According to r²SCAN + transition-state theory, interstitial oxygen in amorphous Ga2O3 (mean across sites) (remark: a learned potential made the glass; not checked against measurements; it may sooner change its charge at most sites; a lower hop is often missed) has a log10 of the lowest-barrier hop's rate per second (charge 0, the O-O bond passes to another pair of O, at 100 °C) of -1.3, a log10 of the lowest-barrier hop's rate per second (charge 0, the O-O bond passes to another pair of O, at 250 °C) of 2.8 and a log10 of the lowest-barrier hop's rate per second (charge 0, the O-O bond passes to another pair of O, at 400 °C) of 5.2.
At the HSE06 (relaxed in HSE06) + transition-state theory with r²SCAN prefactors level, interstitial H in amorphous In-Ge oxide (In:Ge = 5:1) (mean over sites) (remark: a learned potential made the glass; not checked against measurements; only 5 of 18 sites gave a value; in r2SCAN it would probably ionise first at some sites) shows a log10 of the lowest-barrier hop's rate per second (charge -1, from H on metal to a hydroxyl, at 100 °C) of 4.7, a log10 of the lowest-barrier hop's rate per second (charge -1, from H on metal to a hydroxyl, at 250 °C) of 7.0 and a log10 of the lowest-barrier hop's rate per second (charge -1, from H on metal to a hydroxyl, at 400 °C) of 8.2.
At the DD-PBE0 + transition-state theory with r²SCAN prefactors level, F on O's site in amorphous In-Ga oxide (In:Ga = 2:1) (mean over sites) (remark: a learned potential made the glass; not checked against measurements; a lower hop is often missed; one hop doesn't show how mobile it is) shows a log10 of the lowest-barrier hop's rate per second (charge +1, F moves to another place, at 100 °C) of -5.8, a log10 of the lowest-barrier hop's rate per second (charge +1, F moves to another place, at 250 °C) of -0.3 and a log10 of the lowest-barrier hop's rate per second (charge +1, F moves to another place, at 400 °C) of 2.7.
At the HISS + transition-state theory with r²SCAN prefactors level, interstitial O in amorphous In-Ga-Zn oxide (In:Ga:Zn = 3:1:1) (mean over sites) (remark: a learned potential made the glass; not checked against measurements; it may sooner change its charge at most sites; a lower hop is often missed) shows a log10 of the lowest-barrier hop's rate per second (charge -2, the spare oxide ion moves on, at 100 °C) of 0.1, a log10 of the lowest-barrier hop's rate per second (charge -2, the spare oxide ion moves on, at 250 °C) of 3.8 and a log10 of the lowest-barrier hop's rate per second (charge -2, the spare oxide ion moves on, at 400 °C) of 5.8.
At the HSE06 (relaxed in HSE06) + transition-state theory with r²SCAN prefactors level, H_i defect in amorphous In-W oxide, cation ratio In:W = 5:1 (mean across sites) (remark: a learned potential made the glass; not checked against measurements; in r2SCAN it would probably ionise first at some sites) shows a log10 of the lowest-barrier hop's rate per second (charge -1, H moves among the metals, at 100 °C) of 4.1, a log10 of the lowest-barrier hop's rate per second (charge -1, H moves among the metals, at 250 °C) of 6.6 and a log10 of the lowest-barrier hop's rate per second (charge -1, H moves among the metals, at 400 °C) of 8.0.
According to HISS + transition-state theory with r²SCAN prefactors, H_i in a-In-Mg-Zn-O (In:Mg:Zn = 3:1:2) (mean across sites) (remark: a learned potential made the glass; not checked against measurements; in r2SCAN it would probably ionise first at some sites) has a log10 of the lowest-barrier hop's rate per second (charge -1, H moves among the metals, at 100 °C) of 3.2, a log10 of the lowest-barrier hop's rate per second (charge -1, H moves among the metals, at 250 °C) of 6.2 and a log10 of the lowest-barrier hop's rate per second (charge -1, H moves among the metals, at 400 °C) of 7.8.
According to DD-PBE0 + transition-state theory with r²SCAN prefactors, an O vacancy in amorphous In-Si-Zn oxide (In:Si:Zn = 3:1:2) (mean over sites) (remark: a learned potential made the glass; not checked against measurements; in r2SCAN it would probably ionise first at most sites; a larger cell would probably lower r2SCAN's barrier at most sites) has a log10 of the lowest-barrier hop's rate per second (charge 0, the vacancy moves, at 100 °C) of -9.5, a log10 of the lowest-barrier hop's rate per second (charge 0, the vacancy moves, at 250 °C) of -2.9 and a log10 of the lowest-barrier hop's rate per second (charge 0, the vacancy moves, at 400 °C) of 0.8.
At the HSE06 (relaxed in HSE06) + transition-state theory with r²SCAN prefactors level, interstitial F in amorphous In-Ga-Zn oxide (In:Ga:Zn = 1:3:6) (mean over sites) (remark: a learned potential made the glass; not checked against measurements; a lower hop is often missed; one hop doesn't show how mobile it is; leaves out hops that are too fast for the theory, which lowers the mean) shows a log10 of the lowest-barrier hop's rate per second (charge -1, F moves to another place, at 100 °C) of 1.3, a log10 of the lowest-barrier hop's rate per second (charge -1, F moves to another place, at 250 °C) of 4.7 and a log10 of the lowest-barrier hop's rate per second (charge -1, F moves to another place, at 400 °C) of 6.5.